According to DFT-HSE06, 2H-WTe2 (space group P63/mmc) (at 3 GPa) has a median energy of the optical transitions of 4.174 eV.
According to DFT-PBEsol, InS (space group Pnnm) (+2.25% shear strain between [010] and [100]) has a median energy of the optical transitions of 3.751 eV, an energy relative to the unstrained cell of 1.192 meV/atom and a shear stress of 0.737 GPa.
According to DFT-PBEsol, Mg2LaTaO6 (space group R-3) has a median energy of the optical transitions of 8.091 eV.
According to r2SCAN+D3(BJ), 2H β-GaSe (+1% uniaxial deformation along [0001], cell otherwise fixed) has a median energy of the optical transitions of 5.118 eV, an energy relative to the unstrained cell of 0.144 meV/atom and a uniaxial stress, positive in tension of 0.314 GPa.
At the DFT-r2SCAN level, LuAlB2O6 (space group R-3) (ε_biax = +1.6% in the (0001) plane) shows a median energy of the optical transitions of 12.15 eV, an energy relative to the unstrained cell of 6.003 meV/atom and a mean in-plane stress, positive in tension of 6.789 GPa.
At the DFT-PBEsol level, perovskite YScO3 (under uniaxial strain of -3% in the [001] direction) shows a median energy of the optical transitions of 8.229 eV, an energy relative to the unstrained cell of 7.578 meV/atom and a uniaxial stress, positive in tension of -6.285 GPa.
At the DFT-PBEsol level, BaBi2HfO6 (space group R3) (at the lattice parameters of SrBi2HfO6) shows a median energy of the optical transitions of 6.067 eV.
At the DFT-r2SCAN level, HfO2 (space group Pa-3) shows a median energy of the optical transitions of 9.346 eV.
According to DFT (LDA), β-PbO (space group Pbcm) has a median energy of the optical transitions of 4.663 eV.
At the HSE06+BSE level, As2S3 (space group P21/m) (at the lattice parameters of Sb2S3) shows a median energy of the optical transitions of 2.189 eV.
At the DFT-r2SCAN level, In5Ga3N8 (space group C222) shows a median energy of the optical transitions of 5.836 eV.
According to DFT-r2SCAN, SrBiO3 (space group C2/m) has a median energy of the optical transitions of 3.856 eV.
According to DFT-PBEsol, Ca4TeSF4 (space group Cmmm) (under uniaxial strain of +2.4% in the [010] direction) has a median energy of the optical transitions of 5.623 eV, an energy relative to the unstrained cell of 2.925 meV/atom and a uniaxial stress, positive in tension of 2.417 GPa.
At the r2SCAN+rVV10 level, PtS2O8 (space group C2/m) shows a median energy of the optical transitions of 6.783 eV.
At the evGW@r2SCAN level, Sr2FeAsO6 (space group I4/m) (spins alternating (101) planes) shows a median energy of the optical transitions of 11.93 eV.
According to G0W0+BSE, Ca3CdS4 (space group Pmmm) has a median energy of the optical transitions of 6.213 eV.
According to Hartree-Fock, InNbP2O8 (space group C2/m) (at 9 GPa) has a median energy of the optical transitions of 13.88 eV.
At the HSE06+BSE level, CsKGe2As2 (space group P3m1) shows a median energy of the optical transitions of 2.983 eV.
According to DFT-PBEsol, CsAg2CdF5 (space group Immm) has a median energy of the optical transitions of 9.359 eV.
According to TASK, beta-SnS (space group Cmcm) (under uniaxial strain of -0.8% in the [010] direction) has a median energy of the optical transitions of 3.682 eV.
According to DFT-r2SCAN, Sr3Pb5O8 (space group I4mm) has a median energy of the optical transitions of 5.372 eV.
At the DFT (LDA) level, RbICl6 (space group R-3m) shows a median energy of the optical transitions of 3.786 eV.
At the DFT-r2SCAN level, AgBC4N4 (space group P-43m) shows a median energy of the optical transitions of 8.192 eV.
At the DFT-r2SCAN level, LaCu2BiO2Se2 (space group Cmm2) (at the lattice parameters of LaCu2BiO2Te2) shows a median energy of the optical transitions of 3.660 eV.
At the DFT-r2SCAN level, Ba2SrIn3Sn3H3 (space group R3) shows a median energy of the optical transitions of 2.588 eV.
At the rev-vdW-DF2 level, SeO2 (space group P42/mbc) (sheared by +4.5% between the [110] and [001] axes) shows a median energy of the optical transitions of 6.197 eV, an energy relative to the unstrained cell of 0.301 meV/atom and a shear stress of 0.180 GPa.
At the HSE06+D3 level, Xe (space group Fmmm) shows a median energy of the optical transitions of 11.56 eV and an energy relative to the bcc structure of 8.31 meV/atom.
According to TM, SbTeBr (space group P3m1) (at the lattice parameters of SbSeBr) has a median energy of the optical transitions of 3.188 eV.
At the DFT-PBEsol level, AgYF4 (space group P4/mmm) (at the lattice parameters of AgSbF4) shows a median energy of the optical transitions of 10.81 eV.
According to DFT-PBEsol, Mg3Al2P4 (space group C2/c) (at 3 GPa) has a median energy of the optical transitions of 4.250 eV.
According to HSE06+BSE, Sr2Li2STeF2 (space group P4mm) has a median energy of the optical transitions of 6.015 eV.
At the MN12-L level, SrNb2O6 (space group P-31m) shows a median energy of the optical transitions of 8.445 eV.